Simulation summary

aqueous [Ga(C3H4N2)2(OH)(H2O)3]²⁺, octahedral, singlet, ligand bound by 2 ring N, protonated at ring N ×2; ligand, in any protonation state: imidazole / B3LYP-D4/C-PCM with no outer waters / shortest bond length from Ga to the ligand's ring N: 2.016 Å / longest bond length from Ga to the ligand's ring N: 2.027 Å / bond distance between gallium and the hydroxyl oxygen: 1.872 Å / shortest Ga–OH2 bond length: 2.107 Å / maximum Ga–O distance to coordinated water: 2.130 Å
the reactant complex of the gas-phase ligand exchange Ni(tmeda)Cl2 + Al(C2H5)3 → Ni(tmeda)(C2H5)Cl + Al(C2H5)2Cl, triplet; tmeda: tetramethylethylenediamine / PBE0-D3(BJ)//ωB97X-D3(BJ) (remark: not checked against measurements) / H − H(separated reactants) at 298 K: -86.4 kJ/mol